Computed values

compound; symmetry; method; result
PbSrBa; Pnma; r²SCAN; "n(Ba 5p) per atom summed over filled states 6.0; centre of gravity of the occupied Ba 5p states with respect to the top of the valence band -14.29 eV; n(Pb 6s) per atom summed over filled states 1.8; centre of gravity of the occupied Pb 6s states with respect to the top of the valence band -7.79 eV; n(Pb 6p) per atom summed over filled states 4.4; centre of gravity of the occupied Pb 6p states with respect to the top of the valence band -0.91 eV"
LaCu2Sn2; P21/m; r²SCAN; "n(La 5d) per atom summed over filled states 2.3; occupied La 5d band center relative to the Fermi level -2.28 eV; n(La 4f) per atom summed over filled states 0.2; occupied La 4f band center relative to the Fermi level -1.59 eV; n(Cu 3d) per atom summed over filled states 9.7; occupied Cu 3d band center relative to the Fermi level -3.29 eV"
Zn4Ag5Ca2; Immm; r²SCAN; "n(Ag 4d) per atom summed over filled states 9.9; occupied Ag 4d band center relative to the Fermi level -5.05 eV; n(Zn 3d) per atom summed over filled states 10; occupied Zn 3d band center relative to the Fermi level -7.51 eV"
NdPdTl; P-62m; r²SCAN; "n(Tl 6p) per atom summed over filled states 2.1; occupied Tl 6p band center relative to the Fermi level -2.07 eV"
SnZnO3; R-3c; r²SCAN; "n(O 2p) per atom summed over filled states 5.2; centre of gravity of the occupied O 2p states with respect to the top of the valence band -2.28 eV"
Au3Pd4Fe; P4/mmm; r²SCAN; "n(Fe 3d) per atom summed over filled states 6.3; occupied Fe 3d band center relative to the Fermi level -3.98 eV; n(Pd 4d) per atom summed over filled states 9.4; occupied Pd 4d band center relative to the Fermi level -2.44 eV; n(Au 5d) per atom summed over filled states 9.7; occupied Au 5d band center relative to the Fermi level -4.17 eV"
GaCo4Y2Ge3; P-4m2; r²SCAN; "n(Ga 4p) per atom summed over filled states 2.3; occupied Ga 4p band center relative to the Fermi level -3.55 eV; n(Ge 4s) per atom summed over filled states 1.4; occupied Ge 4s band center relative to the Fermi level -9.21 eV; n(Ge 4p) per atom summed over filled states 3.1; occupied Ge 4p band center relative to the Fermi level -3.42 eV"
PaCrPdO6; P-31c; r²SCAN; "n(Pd 4d) per atom summed over filled states 7.9; centre of gravity of the occupied Pd 4d states with respect to the top of the valence band -4.48 eV; n(Cr 3d) per atom summed over filled states 4.0; centre of gravity of the occupied Cr 3d states with respect to the top of the valence band -2.12 eV; n(Pa 6d) per atom summed over filled states 1.5; centre of gravity of the occupied Pa 6d states with respect to the top of the valence band -4.42 eV"
NiMn2Se4; Fd-3m; r²SCAN; "n(Ni 3d) per atom summed over filled states 8.7; occupied Ni 3d band center relative to the Fermi level -2.21 eV; n(Mn 3d) per atom summed over filled states 5.3; occupied Mn 3d band center relative to the Fermi level -3.57 eV; n(Se 4p) per atom summed over filled states 4.7; occupied Se 4p band center relative to the Fermi level -3.57 eV"
As2TeSeI2; Pm; r2SCAN+rVV10; "n(As 4s) per atom summed over filled states 1.9; centre of gravity of the occupied As 4s states with respect to the top of the valence band -10.13 eV; n(As 4p) per atom summed over filled states 2.8; n(Te 5s) per atom summed over filled states 1.9; centre of gravity of the occupied Te 5s states with respect to the top of the valence band -10.69 eV; n(Te 5p) per atom summed over filled states 4.0"
Pt2PdTi5; P-4m2; r²SCAN; "n(Ti 3d) per atom summed over filled states 2.9; occupied Ti 3d band center relative to the Fermi level -1.69 eV; n(Pd 4d) per atom summed over filled states 9.2; occupied Pd 4d band center relative to the Fermi level -3.94 eV; n(Pt 5d) per atom summed over filled states 8.8; occupied Pt 5d band center relative to the Fermi level -4.24 eV"
Ca4AuInN2; Amm2; r²SCAN; "n(Au 5d) per atom summed over filled states 9.8; occupied Au 5d band center relative to the Fermi level -4.49 eV; n(In 5s) per atom summed over filled states 1.6; occupied In 5s band center relative to the Fermi level -5.43 eV; n(In 5p) per atom summed over filled states 2.6; occupied In 5p band center relative to the Fermi level -2.04 eV"
Sr3La3Au4; Amm2; r²SCAN; "n(La 5d) per atom summed over filled states 2.4; occupied La 5d band center relative to the Fermi level -1.89 eV; n(La 4f) per atom summed over filled states 0.1; occupied La 4f band center relative to the Fermi level -2.03 eV; n(Au 5d) per atom summed over filled states 9.7; occupied Au 5d band center relative to the Fermi level -4.87 eV"
Cr2RuRh; Pmmn; r²SCAN; "n(Cr 3d) per atom summed over filled states 4.9; occupied Cr 3d band center relative to the Fermi level -2.10 eV; n(Ru 4d) per atom summed over filled states 7.4; occupied Ru 4d band center relative to the Fermi level -2.63 eV; n(Rh 4d) per atom summed over filled states 8.3; occupied Rh 4d band center relative to the Fermi level -3.02 eV"
Mn3BaAs3; P63/m; r²SCAN; "n(Ba 5p) per atom summed over filled states 6.0; occupied Ba 5p band center relative to the Fermi level -13.86 eV; n(Mn 3d) per atom summed over filled states 5.6; occupied Mn 3d band center relative to the Fermi level -2.97 eV; n(As 4s) per atom summed over filled states 1.8; occupied As 4s band center relative to the Fermi level -11.04 eV"
C6H8AgN3O2; P21; r2SCAN+rVV10; "n(N 2p) per atom summed over filled states 3.8; centre of gravity of the occupied N 2p states with respect to the top of the valence band -5.42 eV; n(H 1s) per atom summed over filled states 0.6; centre of gravity of the occupied H 1s states with respect to the top of the valence band -6.43 eV"
Co4La3Si4; Immm; r²SCAN; "n(Si 3p) per atom summed over filled states 3.0; occupied Si 3p band center relative to the Fermi level -2.91 eV"
C14H11F2N3S; P-1; r2SCAN+rVV10; "n(C 2p) per atom summed over filled states 2.7; centre of gravity of the occupied C 2p states with respect to the top of the valence band -5.18 eV; n(H 1s) per atom summed over filled states 0.7; centre of gravity of the occupied H 1s states with respect to the top of the valence band -5.56 eV; n(N 2p) per atom summed over filled states 3.5; centre of gravity of the occupied N 2p states with respect to the top of the valence band -3.60 eV"
La2MoO4(SeO3)2; P-1; r²SCAN; "n(Se 4p) per atom summed over filled states 2.1; centre of gravity of the occupied Se 4p states with respect to the top of the valence band -4.75 eV; n(O 2p) per atom summed over filled states 4.8; centre of gravity of the occupied O 2p states with respect to the top of the valence band -2.52 eV"
Fe2SbBr8; C2/m; r2SCAN+U+rVV10; "n(Fe 3d) per atom summed over filled states 6.2; centre of gravity of the occupied Fe 3d states with respect to the top of the valence band -4.46 eV; n(Sb 5s) per atom summed over filled states 1.9; centre of gravity of the occupied Sb 5s states with respect to the top of the valence band -8.36 eV; n(Sb 5p) per atom summed over filled states 2.2; n(Br 4p) per atom summed over filled states 5.4"
InSn; Cmmm; r²SCAN; "n(Sn 5p) per atom summed over filled states 2.3; occupied Sn 5p band center relative to the Fermi level -3.09 eV"
langasite-type NbGa3Ba3Si2O14; -; r²SCAN; "n(Ba 5p) per atom summed over filled states 5.9; centre of gravity of the occupied Ba 5p states with respect to the top of the valence band -9.86 eV; n(Ga 4s) per atom summed over filled states 0.5; centre of gravity of the occupied Ga 4s states with respect to the top of the valence band -5.65 eV; n(Ga 4p) per atom summed over filled states 0.8; centre of gravity of the occupied Ga 4p states with respect to the top of the valence band -3.36 eV"
SnHoGe; Cmcm; r²SCAN; "n(Ge 4s) per atom summed over filled states 1.4; occupied Ge 4s band center relative to the Fermi level -8.35 eV; n(Ge 4p) per atom summed over filled states 2.8; occupied Ge 4p band center relative to the Fermi level -2.68 eV"
Fe3Ni6Ga; P21/m; r²SCAN; "n(Ga 4p) per atom summed over filled states 2.7; occupied Ga 4p band center relative to the Fermi level -4.49 eV"
Hf3AlCN; P-3m1; r²SCAN; "n(N 2p) per atom summed over filled states 4.1; occupied N 2p band center relative to the Fermi level -5.64 eV"
Ir2SrBaN2; P-4m2; r²SCAN; "n(Ba 5p) per atom summed over filled states 6.0; occupied Ba 5p band center relative to the Fermi level -13.17 eV; n(Ir 5d) per atom summed over filled states 7.7; occupied Ir 5d band center relative to the Fermi level -2.45 eV; n(N 2p) per atom summed over filled states 4.2; occupied N 2p band center relative to the Fermi level -4.69 eV"
NpPaNa2Te4; P2/m; r2SCAN+rVV10; "n(Pa 6d) per atom summed over filled states 2.5; n(Pa 5f) per atom summed over filled states 1.9; occupied Pa 5f band center relative to the Fermi level -0.81 eV; n(Np 6d) per atom summed over filled states 2.1; n(Np 5f) per atom summed over filled states 4.2; occupied Np 5f band center relative to the Fermi level -1.45 eV"
BaPt2InGa; P4/nmm; r²SCAN; "n(In 5p) per atom summed over filled states 2.1; occupied In 5p band center relative to the Fermi level -3.33 eV; n(Ga 4s) per atom summed over filled states 1.4; occupied Ga 4s band center relative to the Fermi level -6.66 eV; n(Ga 4p) per atom summed over filled states 2.3; occupied Ga 4p band center relative to the Fermi level -3.24 eV"
KSb3O5; P21/c; r²SCAN; "n(K 3p) per atom summed over filled states 6.0; centre of gravity of the occupied K 3p states with respect to the top of the valence band -12.38 eV; n(Sb 5s) per atom summed over filled states 1.5; centre of gravity of the occupied Sb 5s states with respect to the top of the valence band -6.16 eV; n(Sb 5p) per atom summed over filled states 1.6; centre of gravity of the occupied Sb 5p states with respect to the top of the valence band -3.36 eV"
Ga3Ag6Sr2; R-3c; r²SCAN; "n(Ag 4d) per atom summed over filled states 9.8; occupied Ag 4d band center relative to the Fermi level -5.22 eV; n(Ga 4s) per atom summed over filled states 1.3; occupied Ga 4s band center relative to the Fermi level -6.67 eV; n(Ga 4p) per atom summed over filled states 2.8; occupied Ga 4p band center relative to the Fermi level -2.96 eV"
Bi8Se9; R-3m; r2SCAN+rVV10; "n(Bi 6s) per atom summed over filled states 1.9; occupied Bi 6s band center relative to the Fermi level -11.10 eV; n(Bi 6p) per atom summed over filled states 2.5; n(Se 4p) per atom summed over filled states 4.5; occupied Se 4p band center relative to the Fermi level -3.29 eV"
CuPd3Te; P21/m; r²SCAN; "n(Pd 4d) per atom summed over filled states 9.4; occupied Pd 4d band center relative to the Fermi level -2.86 eV; n(Cu 3d) per atom summed over filled states 9.8; occupied Cu 3d band center relative to the Fermi level -2.42 eV; n(Te 5s) per atom summed over filled states 1.8; occupied Te 5s band center relative to the Fermi level -12.48 eV"